* monoclinic bismuth ruthenium oxide BiRuO5 (space group C2/c, #15): r2SCAN+rVV10 volume per atom 12.9 Å^3/atom
* monoclinic copper vanadium fluoride CuVF4 (space group P21/c, #14): r2SCAN+U volume per atom 13.8 Å^3/atom
* cubic Hg4Po3Te (space group P-43m, #215): r2SCAN+rVV10 volume per atom 37.2 Å^3/atom
* monoclinic Ru2P2S (space group C2/m, #12): r2SCAN+rVV10 volume per atom 14.7 Å^3/atom